HSE06 predicts that a C-for-Hf substitution (C_{Hf}) in HfZrO4 in Cmmm has a dNN(C–O) at q = +4 of 1.27 Å, a displacement of C from the lattice site in charge state +4 of 1.24 Å, a dNN(C–O) at q = 0 of 1.29 Å, a displacement of C from the lattice site in charge state 0 of 1.20 Å, a dNN(C–O) at q = -2 of 1.27 Å and a displacement of C from the lattice site in charge state -2 of 1.83 Å. DD-RSH-CAM gives the C interstitial (C_{i}) in fluorite CeO2 (remark: this charge state isn't settled) a dNN(C–O) at q = +4 of 1.26 Å, a dNN(C–O) at q = +3 of 1.26 Å and a dNN(C–O) at q = 0 of 1.31 Å. r²SCAN gives C on O's site in rhombohedral YOF in R-3m a dNN(C–O) at q = +6 of 1.28 Å, a displacement of C from the lattice site in charge state +6 of 1.95 Å, a dNN(C–O) at q = +4 of 1.31 Å, a displacement of C from the lattice site in charge state +4 of 1.10 Å, a dNN(C–O) at q = +2 of 1.35 Å and a displacement of C from the lattice site in charge state +2 of 0.30 Å. r²SCAN gives a C-for-Ba substitution (C_{Ba}) in tetragonal perovskite BaTiO3 (remark: the perfect host is probably unstable at 0 K) a dNN(C–O) at q = +2 of 1.29 Å, a displacement of C from the lattice site in charge state +2 of 1.69 Å, a dNN(C–O) at q = 0 of 1.37 Å and a displacement of C from the lattice site in charge state 0 of 1.30 Å. HSE06 gives C on Zr's site in ZrO2 in P42/nmc a dNN(C–O) at q = +4 of 1.26 Å, a displacement of C from the lattice site in charge state +4 of 1.34 Å, a dNN(C–O) at q = +2 of 1.26 Å, a displacement of C from the lattice site in charge state +2 of 1.28 Å, a dNN(C–O) at q = 0 of 1.29 Å and a displacement of C from the lattice site in charge state 0 of 0.74 Å. r²SCAN gives the C interstitial (C_{i}) in Y3Al5O12 garnet (remark: this charge state isn't settled) a dNN(C–O) at q = 0 of 1.31 Å. DD-RSH-CAM gives a C-for-Ga substitution (C_{Ga}) in alpha-Ga2O3 a dNN(C–O) at q = +1 of 1.28 Å and a displacement of C from the lattice site in charge state +1 of 0.84 Å. HSE06 gives C on Hf's site in HfO2 in Pca21 a dNN(C–O) at q = 0 of 1.26 Å, a displacement of C from the lattice site in charge state 0 of 1.26 Å, a dNN(C–O) at q = -2 of 1.29 Å, a displacement of C from the lattice site in charge state -2 of 1.63 Å, a dNN(C–O) at q = -3 of 1.36 Å and a displacement of C from the lattice site in charge state -3 of 1.57 Å. HSE06 gives C on Ti's site in cubic SrTiO3 in Pm-3m a dNN(C–O) at q = +4 of 1.27 Å, a displacement of C from the lattice site in charge state +4 of 1.06 Å, a dNN(C–O) at q = 0 of 1.28 Å and a displacement of C from the lattice site in charge state 0 of 1.04 Å.